Simulation summary

[DFT-HSE06] WMoO6, sheet, -1% biaxial strain in its plane: computed minimum direct band gap = 3.374 eV
[DFT-PBEsol] WC-type MoP, (0001) plane strained biaxially by -2%: cell length a = 3.145 Å, unit-cell edge length c = 3.218 Å, mass density = 7.644 g/cc, mean nearest-neighbour distance = 2.426 Å, shortest Mo nearest-neighbour distance = 2.426 Å, longest Mo–neighbour distance in the first coordination sphere = 2.426 Å [lab value: unstrained MoP (hP2, P-6m2): a = 3.23 Å; unstrained MoP (hexagonal, P-6m2): density = 7.34 g/cm³ (298 K)]
[DFT-PBE] rhombohedral ordered Al₀.₅Ga₀.₅P in #160: cell volume per atom = 20.9 Å³/atom
[PBE+D3(BJ)] 1T-SnSe₂, (0001) in-plane biaxial strain of -1.5%, no out-of-plane cell relaxation: energy relative to the unstrained structure = 4.963 meV per atom, ⟨σ_∥⟩ (tension positive) = -2.118 GPa
[DFT-PBEsol] orthorhombic ScCuOTe in #25, (001) plane strained biaxially by +2%: cell volume per atom = 18.1 Å³/atom
[DFT-PBE] B8 FeO in #194, +4.5% uniaxial strain parallel to [11-20]: cell length a = 2.851 Å, unit-cell edge length c = 5.398 Å, mass density = 6.103 g/cc, mean nearest-neighbour distance = 2.134 Å, shortest Fe nearest-neighbour distance = 2.133 Å, longest Fe–neighbour distance in the first coordination sphere = 2.155 Å [lab value: unstrained FeO (wüstite, Fm-3m): density = 5.7 g/cm³]
[DFT-r2SCAN] GaSe, 2D sheet: computed band-gap energy = 2.48 eV
[PET-MAD-S 1.6 (machine-learned potential)] cubic PtPdSi in #216, -3% uniaxial strain parallel to [001]: energy relative to the unstrained structure = 7.847 meV per atom, applied uniaxial stress (σ > 0 for tension) = -6.089 GPa